Formula; Case; Theory; Remark; Eb of the pristine domain wall (same wall area) [eV]
Er_Li at the 180° (11-20) DW in R3c-LiNbO3; the Y wall, charge +2, defect at (0.25, 0.25, 0.25) of the non-polar parent's rhombohedral cell, one defect per 82 Å² of wall; HSE06 on r2SCAN+rVV10 geometries; not checked against measurements; 0.219
Y in place of Zr paired with a vacancy of O at the 180° domain wall on (100) in polar orthorhombic (Pca21) ZrO2; with the tetragonal pattern reversed and the polar layers in register, charge +1, defect at (0, 0, 0) and (-0.25, -0.25, 0.25) of the non-polar parent's cell, 3-fold O site, one defect per 51 Å² of wall, wall moving with oxygen crossing the cation plane; LDA on r2SCAN+rVV10 geometries; not checked against measurements; 0.103
Si substituting for Al at the 180° domain wall on (10-10) in wurtzite AlN; the zigzag inversion boundary IDB*, at -2% biaxial strain across the polar axis, charge +1, one defect per 92 Å² of wall, wall moving held flat; LDA on r2SCAN+rVV10 geometries; not checked against measurements; 3.702
Mg substituting for Al at the 180° domain wall on (10-10) in wurtzite AlN; the zigzag inversion boundary IDB*, at +2% biaxial strain across the polar axis, charge -1, one defect per 93 Å² of wall, wall moving held flat; LDA on r2SCAN+rVV10 geometries; not checked against measurements; 2.367
Ca in place of Al at the 180° domain wall on (11-20) in wurtzite AlN; the armchair inversion boundary, charge -1, one defect per 107 Å² of wall, wall moving held flat; LDA on r2SCAN+rVV10 geometries; not checked against measurements; 1.946
Gd(Zr) substitutional point defect at the 180° domain wall with (010) wall plane in FE orthorhombic Pca2_1 ZrO2; with the tetragonal pattern kept and the polar layers in register, charge -1, defect at (0, 0, 0) of the non-polar parent's cell, one defect per 54 Å² of wall, wall moving with oxygen staying in its cation tetrahedron; r2SCAN on r2SCAN+rVV10 geometries; not checked against measurements; 0.056
a vacancy of O at the 180° domain wall on (100) in tetragonal PbTiO3; with a and b clamped to SrTiO3, charge +2, defect at (0.5, 0, 0.5) of the non-polar parent's cell, one defect per 65 Å² of wall, wall moving held flat; PBEsol on r2SCAN+rVV10 geometries; not checked against measurements; 0.317
Si(Hf) substitutional point defect at the 180° domain wall with (010) wall plane in FE orthorhombic Pca2_1 HfO2; with the tetragonal pattern kept and the polar layers in register, at -1% biaxial strain across the polar axis, charge 0, defect at (0, 0, 0) of the non-polar parent's cell, one defect per 53 Å² of wall, wall moving with oxygen staying in its cation tetrahedron; LDA on r2SCAN+rVV10 geometries; not checked against measurements; 0.128
proton bound to oxygen at the 180-degree domain wall on (110) in polar orthorhombic (Pca21) HfO2; with the tetragonal pattern reversed and the polar layers in register, charge +1, defect at (0.25, 0.75, 0.25) of the non-polar parent's cell, 3-fold O site, one defect per 73 Å² of wall, wall moving with oxygen crossing the cation plane; PBEsol on r2SCAN+rVV10 geometries; "not checked against measurements; depends on the cell's width"; 0.276
N(O) substitutional point defect at the 180° domain wall with (100) wall plane in FE orthorhombic Pca2_1 Hf0.5Zr0.5O2; with the tetragonal pattern kept and the polar layers in register, cations ordered in planes that alternate along c, charge -1, defect at (0.25, 0.25, 0.25) of the non-polar parent's cell, 4-fold O site, one defect per 51 Å² of wall, wall moving with oxygen staying in its cation tetrahedron; PBEsol on r2SCAN+rVV10 geometries; "not checked against measurements; depends on the cell's width"; 0.294
Hf substituting for Al at the 180° domain wall on (21-30) in wurtzite AlN; an IDB* with a kink every 2½ cells, whose step moves those kinks, at +2% biaxial strain across the polar axis, charge +1, one defect per 82 Å² of wall; PBEsol on r2SCAN+rVV10 geometries; not checked against measurements; 0.752
Sr in place of Hf at the 180° domain wall on (010) in polar orthorhombic (Pca21) HfO2; with the tetragonal pattern kept and the polar layers in register, charge -2, defect at (0, 0, 0) of the non-polar parent's cell, one defect per 53 Å² of wall, wall moving with oxygen staying in its cation tetrahedron; LDA on r2SCAN+rVV10 geometries; not checked against measurements; 0.191
O vacancy at the 180° domain wall on (100) in tetragonal BaTiO3; with a and b clamped to SrTiO3, charge +2, defect at (0.5, 0.5, 0) of the non-polar parent's cell, one defect per 65 Å² of wall, wall moving held flat; r2SCAN on r2SCAN+rVV10 geometries; not checked against measurements; 0.312
N(O) substitutional point defect at the 180° domain wall with (010) wall plane in FE orthorhombic Pca2_1 HfO2; with the tetragonal pattern reversed and the polar layers in register, which is locally Pbca, at +1% biaxial strain across the polar axis, charge -1, defect at (0.25, 0.75, 0.25) of the non-polar parent's cell, 3-fold O site, one defect per 53 Å² of wall, wall moving with oxygen crossing the cation plane; r2SCAN on r2SCAN+rVV10 geometries; not checked against measurements; 0.898
Gd(Hf) substitutional point defect at the 180° domain wall with (010) wall plane in FE orthorhombic Pca2_1 HfO2; with the tetragonal pattern reversed and the polar layers in register, which is locally Pbca, charge -1, defect at (0, 0, 0) of the non-polar parent's cell, one defect per 53 Å² of wall, wall moving with oxygen crossing the cation plane; PBEsol on r2SCAN+rVV10 geometries; not checked against measurements; 0.806
C substituting for N at the 180° domain wall on (21-30) in wurtzite AlN; an IDB* with a kink every 2½ cells, whose step moves those kinks, at +2% biaxial strain across the polar axis, charge -1, one defect per 82 Å² of wall; r2SCAN+rVV10; not checked against measurements; 0.835
F substituting for N at the 180° domain wall on (10-10) in wurtzite GaN; the zigzag inversion boundary IDB*, charge +2, one defect per 99 Å² of wall, wall moving held flat; HSE06 on r2SCAN+rVV10 geometries; not checked against measurements; 3.425
Ce substituting for Al at the 180° domain wall on (11-20) in wurtzite AlN; the armchair inversion boundary, charge +1, one defect per 107 Å² of wall, wall moving held flat; r2SCAN on r2SCAN+rVV10 geometries; not checked against measurements; 2.048
O vacancy at the 180° domain wall on (010) in polar orthorhombic (Pca2₁) Hf0.5Zr0.5O2; with the tetragonal pattern kept and the polar layers in register, cations ordered in planes that alternate along c, charge +1, defect at (0.25, 0.75, 0.25) of the non-polar parent's cell, 3-fold O site, one defect per 53 Å² of wall, wall moving with oxygen staying in its cation tetrahedron; r2SCAN+rVV10; not checked against measurements; 0.141
Y substituting for Hf paired with an O vacancy at the 180° domain wall on (100) in polar orthorhombic (Pca2₁) HfO2; with the tetragonal pattern reversed and the polar layers in register, charge +1, defect at (0, 0, 0) and (-0.25, -0.25, 0.25) of the non-polar parent's cell, 3-fold O site, one defect per 51 Å² of wall, wall moving with oxygen crossing the cation plane; r2SCAN+rVV10; not checked against measurements; 0.097
an interstitial O at the 180° domain wall on (010) in polar orthorhombic (Pca21) HfO2; with the tetragonal pattern kept and the polar layers in register, charge -2, defect at (0, 0, 0.5) of the non-polar parent's cell, one defect per 53 Å² of wall, wall moving with oxygen staying in its cation tetrahedron; LDA on r2SCAN+rVV10 geometries; not checked against measurements; 0.191
Hi• bound to lattice oxygen at the (10-10) 180° domain boundary of wurtzite ZnO; the zigzag inversion boundary IDB*, charge +1, one defect per 101 Å² of wall, wall moving held flat; r2SCAN+rVV10; not checked against measurements; 1.500
Y in place of Hf at the 180° domain wall on (010) in polar orthorhombic (Pca21) Hf0.5Zr0.5O2; with the tetragonal pattern kept and the polar layers in register, cations ordered in planes that alternate along c, at -2% biaxial strain across the polar axis, charge -1, defect at (0, 0, 0) of the non-polar parent's cell, one defect per 53 Å² of wall, wall moving with oxygen staying in its cation tetrahedron; LDA on r2SCAN+rVV10 geometries; not checked against measurements; 0.204
Mo_Nb at the 180° (11-20) DW in R3c-LiNbO3; the Y wall, charge +1, defect at (0.5, 0.5, 0.5) of the non-polar parent's rhombohedral cell, one defect per 82 Å² of wall; HSE06 on r2SCAN+rVV10 geometries; not checked against measurements; 0.219
Al(Hf) substitutional point defect at the 180° domain wall with (110) wall plane in FE orthorhombic Pca2_1 Hf0.5Zr0.5O2; with the tetragonal pattern reversed and the polar layers in register, cations ordered in planes that alternate along c, charge -1, defect at (0.5, 0.5, 0) of the non-polar parent's cell, one defect per 74 Å² of wall, wall moving with oxygen crossing the cation plane; LDA on r2SCAN+rVV10 geometries; "not checked against measurements; depends on the cell's width"; 0.257
N-site vacancy defect within a 180° ferroelectric domain wall lying in the (10-10) plane of wurtzite AlN; the zigzag inversion boundary IDB*, charge +3, one defect per 185 Å² of wall, wall moving held flat; r2SCAN+rVV10; not checked against measurements; 6.034
Al substituting for Zr paired with an O vacancy at the 180° domain wall on (010) in polar orthorhombic (Pca2₁) ZrO2; with the tetragonal pattern reversed and the polar layers in register, which is locally Pbca, charge +1, defect at (0, 0, 0) and (0.25, -0.25, 0.25) of the non-polar parent's cell, 3-fold O site, one defect per 54 Å² of wall, wall moving with oxygen crossing the cation plane; PBEsol on r2SCAN+rVV10 geometries; not checked against measurements; 0.650
paired Sc_Al and V_N at the 180° DW on (21-30) in wz-AlN; an IDB* with a kink every 2½ cells, whose step moves those kinks, charge +1, defect at (0.333, 0.667, 0) and (0.667, 0.333, 0) of the non-polar parent's cell, one defect per 82 Å² of wall; r2SCAN+rVV10; not checked against measurements; 1.025
La in place of Hf at the 180° domain wall on (010) in polar orthorhombic (Pca21) HfO2; with the tetragonal pattern reversed and the polar layers in register, which is locally Pbca, charge -1, defect at (0, 0, 0) of the non-polar parent's cell, one defect per 53 Å² of wall, wall moving with oxygen crossing the cation plane; PBEsol on r2SCAN+rVV10 geometries; not checked against measurements; 0.806
B(Hf) substitutional point defect at the 180° domain wall with (010) wall plane in FE orthorhombic Pca2_1 Hf0.5Zr0.5O2; with the tetragonal pattern reversed and the polar layers in register, which is locally Pbca, cations ordered in planes that alternate along c, charge -1, defect at (0, 0, 0) of the non-polar parent's cell, one defect per 53 Å² of wall, wall moving with oxygen crossing the cation plane; LDA on r2SCAN+rVV10 geometries; not checked against measurements; 0.766
H substituting for N at the 180° domain wall on (10-10) in wurtzite AlN; the zigzag inversion boundary IDB*, charge +2, one defect per 93 Å² of wall, wall moving held flat; HSE06 on r2SCAN+rVV10 geometries; not checked against measurements; 3.071
a vacancy of O at the 180° domain wall on (11-20) in R3c LiNbO3; the Y wall, charge +2, defect at (0.875, 0.25, 0.625) of the non-polar parent's rhombohedral cell, one defect per 82 Å² of wall; PBEsol on r2SCAN+rVV10 geometries; not checked against measurements; 0.172